Simulation summary

- MgP4 in P21/c: r2SCAN+rVV10 total magnetic moment per atom 0.00 μB per atom
- Ni2RuIr2 in C2/m, #12: r2SCAN+rVV10 total magnetic moment per atom 0.00 μB per atom
- NiPdO2 in Pmmm, #47: HSE06 total magnetic moment per atom 0.00 μB per atom
- Ti5O9 in C2/m, #12: r2SCAN total magnetic moment per atom 0.00 μB per atom
- LuSc2TcC4 in Immm: r2SCAN total magnetic moment per atom 0.00 μB per atom
- Cs2Ni2W3O12 in C2/m, #12: r2SCAN+U total magnetic moment per atom 0.00 μB per atom
- Zr6NbN8 in P63/mmc, #194: r2SCAN (remark: the magnetic order is undecided) total magnetic moment per atom 0.06 μB per atom
- PmMgGe in I4/mmm, #139: r2SCAN (remark: 4f moments left out) total magnetic moment per atom 0.00 μB per atom
- KV4O8 in I4/m, #87: HSE06 total magnetic moment per atom 0.38 μB per atom
- KBiTiVO6 in Pma2: r2SCAN total magnetic moment per atom 0.00 μB per atom
- NaFePtO4 in P2/m, #10: r2SCAN+U total magnetic moment per atom 0.00 μB per atom
- hR24-WB3 in R-3m: r2SCAN total magnetic moment per atom 0.00 μB per atom
- Ti3TaS4 in P-6m2, #187: r2SCAN total magnetic moment per atom 0.00 μB per atom
- O3-NaScO2 in R-3m: r2SCAN total magnetic moment per atom 0.00 μB per atom
- 3C-carborundum: r2SCANh total magnetic moment per atom 0.00 μB per atom
- CsCuTe2SeS in P212121, #19: r2SCAN total magnetic moment per atom 0.00 μB per atom
- Zn(OH)2·H2O in R3: r2SCAN total magnetic moment per atom 0.00 μB per atom
- Sc2N4S in Fd-3m, #227: r2SCAN total magnetic moment per atom 0.00 μB per atom
- Sc2SnS5 in Imm2: r2SCAN total magnetic moment per atom 0.00 μB per atom
- HfTiO4 in P21: r2SCAN total magnetic moment per atom 0.00 μB per atom
- LiMgZnNb3N6 in C2: r2SCAN total magnetic moment per atom 0.00 μB per atom
- RuSiSe in P21/c, #14: r2SCAN+rVV10 total magnetic moment per atom 0.00 μB per atom
- BaGd2O4 in Pnma, #62: r2SCAN total magnetic moment per atom 0.00 μB per atom
- pyrite-type palladium diselenide: rev-vdW-DF2 total magnetic moment per atom 0.00 μB per atom
- Mg6SeS5 in C2/m, #12: HSE06 total magnetic moment per atom 0.00 μB per atom
- CaNb2O6 (calcium metaniobate) in P-3, #147: r2SCAN+U total magnetic moment per atom 0.00 μB per atom
- Li15MgCu8Sn8 in F-43m, #216: r2SCAN total magnetic moment per atom 0.00 μB per atom
- FeCo3Si8 in Pm-3m, #221: r2SCAN total magnetic moment per atom 0.00 μB per atom
- RaZrS3 in Pnma, #62: r2SCAN+rVV10 total magnetic moment per atom 0.00 μB per atom
- LaNi12 in I4/mmm, #139: r2SCAN total magnetic moment per atom 0.54 μB per atom
- CsBaVSe4 in Pnma, #62: r2SCAN total magnetic moment per atom 0.00 μB per atom
- K6O2Se in P-31m, #162: r2SCAN+rVV10 total magnetic moment per atom 0.00 μB per atom